DFT results

| formula | space group | case | functional | remark | work function [eV] |
|---|---|---|---|---|---|
| orthorhombic Ni3FeB4 | Amm2 | (010) facet, thickness t = 7.1 Å | r2SCAN | doubtful | 4.96 |